MgAl2SnO6 [P-3m1] by SOGGA11 => reciprocal of the direction-averaged inverse hole effective mass 1.549 m0
Sc2InAlC [P4/mmm] by vdW-DF-cx => calculated band gap Eg 0.00 eV
TiVGe [P4/nmm] by PET-MAD-S 1.6 (machine-learned potential) => volume 15.1 A^3/atom
L12 Pt3Ti by HSE06 hybrid DFT => average electron speed at the Fermi level 3.543 10⁵ m/s
CrB-type ScSi [Cmcm] by SevenNet-0 (machine-learned potential) => volume 18.1 A^3/atom
Ba2TaO4 [I4/mmm] by HSE06 hybrid DFT => formation energy per atom -2.83 eV per atom
Ga4TeSeS2 [Cm], +1% biaxial strain in the (100) plane by HSE06+D3(BJ) (remark: without LO-TO splitting) => highest phonon wavenumber at q = 0 (without LO–TO splitting) 347 cm^-1
Ba2CaRuSe6 [I4/m] by SevenNet-l3i5 (machine-learned potential) (remark: without LO-TO splitting) => highest phonon wavenumber at q = 0 (without LO–TO splitting) 221 cm^-1
CsRb2MnO4 [I-4] by r2SCAN+rVV10 => formation energy per atom -1.82 eV per atom
AlSb, uniaxial strain ε = -2% along [111] by GLLB-SC => calculated direct band gap 2.440 eV; vs experiment: unstrained AlSb (zincblende, F-43m): smallest direct gap 2.39 eV (at zone centre, extrapolated to 0 K)
Cs3RbLi2P2 [Pm] by PET-MAD-S 1.6 (machine-learned potential) => volume 34.2 A^3/atom
V6PdSi [Pm-3] by GGA-PBEsol => DOS within ~0.2 eV of EF 1.686 states/eV per atom, Hill shear modulus 86.91 GPa, Hill Young's modulus EH 229.4 GPa, elastic constant C11 355.9 GPa, elastic constant C12 140.9 GPa, elastic constant C44 75.36 GPa